First-principles data

We ran DFT (r2SCAN) on ordered Y4Sn2.5Ge0.5 in I-4 and found that its NN Y–Ge separation is 2.96 Å and its NN Y–Sn separation is 3.05 Å.
We ran DFT (r2SCAN) on Sc6SbAs2Se3 in C2/m and found that its NN Sc–As separation is 2.68 Å, its NN Sc–Se separation is 2.71 Å and its NN Sc–Sb separation is 2.84 Å.
We ran DFT (r2SCAN) on Ca8Ga2Si in C2/m and found that its NN Ca–Ga separation is 3.03 Å and its NN Ca–Si separation is 3.09 Å.
When SrFePdAl5 in Imm2 is calculated with DFT (r2SCAN), the NN Fe–Al separation is 2.32 Å, the NN Pd–Al separation is 2.41 Å and the NN Sr–Fe separation is 3.31 Å.